DFT results

elementary step Zn(hfac)* → Zn* + hfac* on the Cu(111) surface, hfac: hexafluoroacetylacetonate | r2SCAN+rVV10//rev-vdW-DF2 (remark: the same calculation in rev-vdW-DF2 missed its lab check; only an estimate, as no saddle converged) | activation barrier relative to the adsorbed reactant: 0.93 eV
the reaction CHCHCHCHCHC* → CHCCHCHCHC* + H* on Al/Ru-terminated RuAl(110) | r2SCAN+rVV10//rev-vdW-DF2 (remark: the same calculation in rev-vdW-DF2 missed its lab check; the slab's lower magnetic state isn't used) | activation barrier relative to the adsorbed reactant: 0.62 eV
the reaction Si2H6* → SiH3SiH2* + H* on Si-terminated tetragonal MoSi2(112) precovered with 3.6 (Cp) per nm², 1.65 nm² cell | RPBE//rev-vdW-DF2 (remark: the layer rearranges into a higher form than its reference, and a lower one may exist; the search may have missed a lower arrangement of the layer; the reactant is unbound in this method, so this means little) | activation barrier relative to the adsorbed reactant: 1.57 eV
reaction Ir(CH2CHCHCH2)(Cp)* → Ir(cyclo[CCHCHCHCH])(CH2CHCHCH2)* + H* on Ir(211) precovered with 7.7 O per nm², 1.82 nm² cell | rev-vdW-DF2 (remark: this method missed its lab check on clean surfaces' barriers) | activation barrier relative to the adsorbed reactant: 1.20 eV | apparent activation barrier, referenced to the gas-phase reactant: -1.14 eV | transition-state destabilization relative to the clean surface, both energies referenced to the gas (positive = less stable): 3.02 eV
reaction Al(hfac)(CH3)* → Al(CH3)* + hfac* on Al/Cu-terminated θ-CuAl2(101), hfac: hexafluoroacetylacetonate | RPBE//rev-vdW-DF2 (remark: the saddle has no imaginary mode on a rigid slab) | activation barrier relative to the adsorbed reactant: 1.26 eV
reaction Mo(CH2CHCH2)Cp(CO)2* → MoCp(CO)2* + CH2CHCH2* on Mo(110) precovered with 11.4 O per nm², 1.75 nm² cell | optB88-vdW//rev-vdW-DF2 (remark: the same calculation in rev-vdW-DF2 missed its lab check on clean surfaces' barriers; the layer rearranges into a higher form than its reference, and a lower one may exist; the layer has a lower arrangement that the search missed) | activation barrier relative to the adsorbed reactant: 0.24 eV
reaction Zr(CH3O)(MeCp)2* → Zr(CH3O)(MeCp)* + (MeCp)* on Si-terminated ZrSi2(021) (axes c < a < b) | RPBE//rev-vdW-DF2 (remark: a much lower path may exist) | activation barrier relative to the adsorbed reactant: 1.30 eV
reaction H2* → 2 H* on Si-terminated MnP-type RhSi(011) (axes b < a < c) precovered with 8.8 Cl per nm², 1.58 nm² cell | rev-vdW-DF2 (remark: this method missed its lab check on clean surfaces' barriers) | activation barrier relative to the adsorbed reactant: 0.07 eV | activation barrier for the back reaction starting from separately adsorbed products: 0.63 eV | apparent activation barrier, referenced to the gas-phase reactant: -0.07 eV
hydrogen loss from adsorbed SiH2I2 (SiH2I2* → SiHI2* + H*) on the Si/Ti-terminated C54-TiSi2(131) slab with bulk axes a < b < c | rev-vdW-DF2 (remark: this method missed its lab check; an adsorbate has partly split; it probably has a faster way to split) | activation barrier relative to the adsorbed reactant: 0.33 eV
the reaction AlH2Cl* → AlHCl* + H* on Al-terminated NiAl(100) | rev-vdW-DF2 (remark: this method missed its lab check) | activation barrier relative to the adsorbed reactant: 0.40 eV | apparent activation barrier, referenced to the gas-phase reactant: -2.26 eV
decomposition of surface-bound CH2CCH to surface-bound CHCCH and hydrogen adatom on Rh(100) | RPBE//rev-vdW-DF2 | activation barrier relative to the adsorbed reactant: 0.93 eV
Si2Cl6* → SiCl2SiCl3* + Cl* on the Si-terminated NiSi2(111) surface with 5.2 CO/nm² preadsorbed, 1.15 nm² cell | rev-vdW-DF2 (remark: this method missed its lab check on clean surfaces' barriers; the surface itself rearranges) | activation barrier relative to the adsorbed reactant: 0.87 eV | apparent activation barrier, referenced to the gas-phase reactant: 0.26 eV | transition-state destabilization relative to the clean surface, both energies referenced to the gas (positive = less stable): 0.12 eV
IrF6* → IrF5* + F* on Al/Ir-terminated IrAl(110) with 3.9 preadsorbed C2H5 per nm², 1.02 nm² cell | r2SCAN+rVV10//rev-vdW-DF2 (remark: the same calculation in rev-vdW-DF2 missed its lab check on clean surfaces' barriers) | activation barrier relative to the adsorbed reactant: 0.02 eV | apparent activation barrier, referenced to the gas-phase reactant: -5.33 eV
bond-breaking step RuCl4* → RuCl3* + Cl* on aluminum-precovered ruthenium (0001), 13.8 Al nm⁻², 1.02 nm² cell | optB88-vdW//rev-vdW-DF2 (remark: the same calculation in rev-vdW-DF2 missed its lab check on clean surfaces' barriers; further bonds break past the saddle) | activation barrier relative to the adsorbed reactant: 0.39 eV | apparent activation barrier, referenced to the gas-phase reactant: -5.52 eV | transition-state destabilization relative to the clean surface, both energies referenced to the gas (positive = less stable): 0.25 eV
reaction TiCpCl3* → TiCpCl2* + Cl* on Al-terminated Al3Ti(110) precovered with 2.9 CH3CH(CH2)CH3 per nm², 1.4 nm² cell | optB88-vdW//rev-vdW-DF2 (remark: the same calculation in rev-vdW-DF2 missed its lab check on clean surfaces' barriers; the program warned about an electronic state; the layer rearranges into a higher form than its reference, and a lower one may exist; the search may have missed a lower arrangement of the layer) | activation barrier relative to the adsorbed reactant: 0.49 eV
reaction Al(CH3)2Br* → Al(CH3)2* + Br* on Al-terminated D023-ZrAl3(110) | RPBE//rev-vdW-DF2 | activation barrier relative to the adsorbed reactant: 0.03 eV | apparent activation barrier, referenced to the gas-phase reactant: -0.61 eV
reaction CoCp(CO)2* → CoCp(CO)* + CO* on Co/Si-terminated CoSi(100) precovered with 5.1 I per nm², 1.56 nm² cell | optB88-vdW//rev-vdW-DF2 (remark: the same calculation in rev-vdW-DF2 missed its lab check on clean surfaces' barriers) | activation barrier relative to the adsorbed reactant: 0.66 eV | apparent activation barrier, referenced to the gas-phase reactant: 0.05 eV | transition-state destabilization relative to the clean surface, both energies referenced to the gas (positive = less stable): 1.96 eV
cleavage of SiH2Cl2* into SiHCl2* + H* on a tetragonal WSi2(112) slab terminated by Si and pre-covered by 4.8 CH3 per nm², 1.24 nm² cell | rev-vdW-DF2 (remark: this method missed its lab check on clean surfaces' barriers; the surface itself rearranges; the saddle is mainly another motion than the bond's breaking) | activation barrier relative to the adsorbed reactant: 0.97 eV | apparent activation barrier, referenced to the gas-phase reactant: 0.72 eV | transition-state destabilization relative to the clean surface, both energies referenced to the gas (positive = less stable): 0.85 eV
splitting of adsorbed Ta(CH3O)5(NH3) into adsorbed Ta(CH3O)5(NH2) and one hydrogen adatom on the nitrogen-terminated (10-11) plane of epsilon-phase TaN | RPBE//rev-vdW-DF2 (remark: the barrier may be too low, as DFT didn't follow the whole path) | activation barrier relative to the adsorbed reactant: 1.11 eV
AlH2(N(CH3)3)* → AlH2* + N(CH3)3* on the Pt(111) surface | r2SCAN+rVV10//rev-vdW-DF2 (remark: the same calculation in rev-vdW-DF2 missed its lab check; a pose with a barely broken bond is lower; the path may rise further; only an estimate, as no saddle converged; further bonds break past the saddle) | activation barrier relative to the adsorbed reactant: 0.25 eV
Mo(C6H6)2_ads → Mo(C6H6)_ads + C6H6_ads on Mo2N(001) (β phase, Mo/N surface termination) | RPBE//rev-vdW-DF2 (remark: an adsorbed state has a lower form, perhaps behind a barrier; the path may rise further; a lower path, on which other bonds change too, may exist; only an estimate, as no saddle converged; the reactant is unbound in this method, so this means little) | activation barrier relative to the adsorbed reactant: 1.26 eV
reaction Al(N(CH3)2)Cl* → Al(N(CH3)2)* + Cl* on Al/Cu-terminated η2-CuAl(001) (axes b < c < a) | rev-vdW-DF2 (remark: this method missed its lab check) | activation barrier relative to the adsorbed reactant: 0.65 eV
reaction SiH2Cl2* → SiH2Cl* + Cl* on Si-terminated PtSi(011) (axes b < a < c) precovered with 3.8 CH2CHCH2 per nm², 1.58 nm² cell | rev-vdW-DF2 (remark: this method missed its lab check on clean surfaces' barriers; the barrier may be too high, as the path starts above the reactants' lowest state; the layer rearranges into a higher form than its reference, and a lower one may exist) | activation barrier relative to the adsorbed reactant: 1.13 eV | activation barrier for the back reaction starting from separately adsorbed products: 1.84 eV | apparent activation barrier, referenced to the gas-phase reactant: 0.71 eV | transition-state destabilization relative to the clean surface, both energies referenced to the gas (positive = less stable): 0.64 eV
dissociation of adsorbed cyclo[C(CH2CH3)(SiCl2)CHCHCHCH] into cyclo[C(CH2CH3)(SiCl)CHCHCHCH]* and Cl* on Co/Si-terminated CoSi2(110) | rev-vdW-DF2 (remark: this method missed its lab check) | activation barrier relative to the adsorbed reactant: 0.26 eV